Simulation summary

Calculations on the (101̄0) face of GaAg₂Ca in R3̄m (d_slab = 7.8 Å) with DFT-r2SCAN yield a surface energy of 0.78 J/m².